Computed values

NiAuS2 (R-3m, no. 166) was studied in r²SCAN, where its E_f equals -0.34 eV atom⁻¹.
Within r²SCAN, Fe3Ni5 (Cmmm, no. 65) is found to have a B0 of 202 GPa.
Within r²SCAN, AgAuO2 (Pmmm) is found to have a distance between the nearest gold and oxygen atoms of 2.02 Å and a distance between the nearest silver and oxygen atoms of 2.32 Å.
TlErTe2 (R-3m) was studied in r2SCAN+rVV10 (remark: 4f levels left out), where its convex hull distance ΔE_hull equals 0.0 meV/atom, its theoretical density equals 7.78 g/cm3 and its ΔEf with SOC equals -1.179 eV atom⁻¹. When it is measured, the density is 7.58 g/cm³ (α-NaFeO2 type, X-ray density).
Within r²SCAN, K6Au2HgO (C2/m, no. 12) is found to have an oxygen electric field gradient (Vzz) of 2.45 ×10²¹ V/m², an O-site field-gradient asymmetry parameter of 0.59, a magnitude of the O quadrupole coupling constant of 1.52 MHz and a highest nuclear quadrupole resonance frequency of oxygen of 0.429 MHz.
RbCeCuCl6 (P-1, no. 2) was studied in r2SCAN+rVV10, where its theoretical band gap Eg equals 0.00 eV.
La4Ga2N (I4/mmm, no. 139) was studied in r²SCAN, where its resistivity × MFP, worst axis equals 50.0 ×10⁻¹⁶ Ω m².
CaAg2Ga2 (P4/nmm, no. 129) was studied in r²SCAN, where its resistivity × MFP, worst axis equals 14.3 ×10⁻¹⁶ Ω m².